DFT results

## GaO4V (space group Cmcm), +1.5% uniaxial deformation along [100]
r2SCAN results
volume per atom: 11.6 A^3/atom

## Si4CSn3 (space group R3m), at 3 GPa
PBEsol results
volume per atom: 21.8 A^3/atom

## Al3Ga2Lu3Ni (space group P-62m)
PBEsol+DMFT results
largest persistent d-electron local moment in the paramagnet: 0.010 μ_B
maximum instantaneous local moment of a d shell: 1.005 μ_B
mass enhancement m*/m: 1.029

## Ag2Au8GaIn (space group P2/m)
PBEsol results
theoretical density: 15.97 g/cm^3
mean NN distance: 2.817 Å

## IrRu5W2 (space group Amm2)
PBEsol results
θ_D from the mean sound velocity: 490.4 K

## CoGeNi3Si3 (space group R3), biaxially strained by -3% in the (0001) plane
HSE06 results
density of states within about 0.2 eV of the Fermi energy: 0.202 states/eV per atom
strain-induced change in total energy: 21.54 meV per atom
⟨σ_∥⟩ (tension positive): -10.62 GPa

## Ag2CuNiSn2 (space group Immm)
PET-OMat-S (machine-learned potential) results
volume per atom: 18.3 A^3/atom

## BaNd2O4 (space group Cmcm)
PBEsol results
theoretical density: 7.020 g/cm^3
mean NN distance: 2.352 Å
lattice parameter a: 3.511 Å
b lattice parameter: 11.57 Å
c lattice constant: 11.41 Å
average distance from the Nd site to its 6 nearest neighbors: 2.369 Å